DFT results

Calculations on Hg substituting for Al (site 2 of 2) in In4Al2P3As3 in R3 (1 in 4) with rev-vdW-DF2 yield a computed widest gap near the Fermi level of 0.345 eV and a computed gap between filled and empty levels of 0.000 eV.
Calculations on a Ga dopant on a Be site in Be₃ZnTe₄ in No. 215 (substitution level 1/12) with GGA-PBEsol yield a computed widest gap near the Fermi level of 1.182 eV and a computed gap between filled and empty levels of 0.000 eV.